DFT results

Formula, Space group, System, Theory, Remark, Surface energy [J/m²], measured
Al4As3Sb, Cm, "(010) surface, 10.3 Å film", PBEsol, -, 0.7, -
orthorhombic NiZnAs2Te2(100) slab, Pmn21, 8.7 Å thick film, LDA, -, 0.2, -
trigonal Ga2AlSbAs2(11-20) slab, P3m1, 8.3 Å thick film, LDA, doubtful: it includes the strain energy of another functional's geometry, 0.7, -
rhombohedral InAl4P3As2(11-20) slab, R3m, 4.0 Å thick film, PBE, -, 0.6, -
monoclinic Pt4InSb(010) slab, C2/m, 5.9 Å thick film, RPBE, doubtful: it includes the strain energy of another functional's geometry, 1.1, -
trigonal ZrTiNbN3(11-20) slab, P3m1, 6.2 Å thick film, r²SCAN, doubtful: it includes the strain energy of another functional's geometry, 2.6, -
tetragonal ZrCuSn2(100) slab, P4/nmm, 4.1 Å thick film, vdW-DF-C09, doubtful: it includes the strain energy of another functional's geometry, 1.3, -
hexagonal ScIn2GaO6(11-20) slab, P-6m2, 3.4 Å thick film, PBE, -, 0.8, -
trigonal AuFeTe2(10-10) slab, P-3m1, 14.3 Å thick film, PW91, doubtful: it includes the strain energy of another functional's geometry, 0.5, -
tetragonal In2Te5(100) slab, I4/m, 12.0 Å thick film, PBE+D3(BJ), doubtful: it includes the strain energy of another functional's geometry, 0.4, -
dhcp Ag(0001) slab, -, 4.7 Å thick film, CHGNet 0.3.0 (machine-learned potential), -, 0.5, Ag (Fm-3m): mean surface energy = 1.14 J/m²
FeSbS, P21/c, "(010) surface, 8.8 Å film", PBEsol, doubtful, 1.2, -
tetragonal MoGeSi(110) slab, I4mm, 4.6 Å thick film, PET-OMAD-S (machine-learned potential), -, 1.9, -
trigonal CoSi2(11-20) slab, P-3m1, 5.6 Å thick film, LDA, doubtful: it includes the strain energy of another functional's geometry, 1.7, -
monoclinic CoCu(100) slab, C2/m, 12.3 Å thick film, PBE, -, 1.5, -
AlBN2, P3m1, "(11-20) surface, 7.1 Å film", PBEsol, -, 1.2, -